Compound & Space group & System & Method & Remark & Result \\
\hline
the aqueous cleavage of the Ge-O bond of Ge(OH)3-OSiH3 (a cluster model of SiGe's oxide) by HBr & - & 3 further explicit waters, etchant at 1 mol/L, its parts already together, associative path & ωB97M-V/SMD//B3LYP-D4 & this method missed its lab check & relative Gibbs energy of the pre-reactive complex (25 °C, separated reactants as zero) 16.2 kJ mol⁻¹; ΔG(INT) vs. separated reactants (adduct, 25 °C) 41.5 kJ mol⁻¹; G(TS2) − G(separated reactants) for the Ge–O bond-breaking step at 25 °C 43.4 kJ mol⁻¹; Gibbs free energy of the product complex relative to the separated reactants at 25 °C 25.7 kJ mol⁻¹ \\
bare Ir(111) slab & - & Si atom (in C4H13NSi2; bonded to N and 2 C, and to Ir of the surface; one of 2 alike) of reacted SiMe3(NHSiMe3) (split into C4H13NSi2 (on Ir) and 2 × CH3 (on Ir)), surface coverage 0.98 nm⁻² & PBEsol ΔSCF on r²SCAN+rVV10 geometries & not checked against measurements; other products may be lower & core-level Si 2p3/2 binding-energy shift (relative to Si bonded to N and 3 C in gaseous SiMe3(NHSiMe3), after adding the adsorbate-free surface's work function) 0.07 eV \\
Pt_3 supported on the 0.25 ML (2×2) phase of hcp-bound O on Ru(0001) & - & most stable 3D or vertical isomer & r²SCAN+rVV10 & the slab's magnetism may be an artefact & d$_{min}$(Pt-Pt) in the cluster 2.45 Å; d$_{min}$(Ru_surf) 2.44 Å; Q$_{Bader}$ of the cluster -0.50 e; Hirshfeld-partitioned net spin moment on the supported cluster 0.0 μ_B; E$_{adh}$ (vs. isolated cluster at its as-adsorbed geometry, positive if bound) 8.12 eV \\
breaking of the Si-N bond by F⁻(aq) in silicon nitride modeled as the cluster Si(OH)$_3$-NH$_2$ & - & 1 further explicit water, etchant at 1 mol/L, associative path & ωB97M-V/C-PCM//B3LYP-D4 & this method missed its lab check; with so few waters the separated reactants lie too high, so the etchant seems too reactive & fourth transition-state free energy with respect to infinitely separated reactants (silicon–nitrogen bond cleavage, 25 °C) 10.3 kJ mol⁻¹; Gibbs free energy of the product complex relative to the separated reactants at 25 °C -38.1 kJ mol⁻¹ \\
In substituting for one Al atom at a depth of 2.5 Å in Al/Sc-terminated Al$_3$Sc(111) & - & - & rev-vdW-DF2 & this method missed its lab check on pure metals & ΔE for host + InH$_3$(g) → host with In in place of one Al + 3/2 H$_2$(g) + Al(s) -1.74 eV; E$_{segr}$ from a like site at 4.9 Å depth to this site (negative if exothermic) -0.05 eV \\
amorphous In2O3 & - & O atom (bonded to 4 In; to 3 In without the defect; 2.47 Å from the defect) at interstitial H (charge -1; as H on metal; nearest metals In at 1.8 Å, In at 2.0 Å, In at 2.5 Å, In at 3.3 Å and In at 3.7 Å) & DFT-r2SCAN & not checked against measurements; a learned potential made the glass; usually not the lowest form at this charge; without the cell's charged background, about 0.2 eV higher per unit of positive charge; with the core hole its sign may differ & initial-state O 1s core-level shift (CLS) from the mean O binding energy in the defect-free film -0.20 eV; O 1s BE shift (initial state only, same atom, defective minus pristine) -0.19 eV \\
nickel monoaluminide & #221 & freestanding 0.74-nm-thick (111)-oriented thin film, conduction along [1$\bar{2}$1] at 300 K, ordered array of 7.1 oxygen adatoms per nm² on the upper face of 9 atomic layers ending in aluminum on both sides & PBEsol on rescaled r²SCAN geometries & not checked against measurements & ballistic conductance per unit width for a Fermi level shift of -0.2 eV 5.30 G₀/nm; ballistic conductance per unit width for a Fermi level shift of -0.1 eV 4.82 G₀/nm; ballistic conductance per unit width for a Fermi level shift of +0.1 eV 6.56 G₀/nm; ballistic conductance per unit width for a Fermi level shift of +0.2 eV 6.68 G₀/nm \\
SiH$_3$OC(CH$_3$)(CHC(CH$_3$)(O))(ads) → SiH$_2$OC(CH$_3$)(CHC(CH$_3$)(O))(ads) + H(ads) on Rh(111) & - & - & RPBE//rev-vdW-DF2 & the path may rise further; the barrier may be far too high, as the path may not begin at the reactant's lowest pose; it probably has a faster way to split; only an estimate, as no saddle converged; a reactant or product has no intact minimum; further bonds break past the saddle & saddle-point energy with respect to the gaseous reactant 0.32 eV \\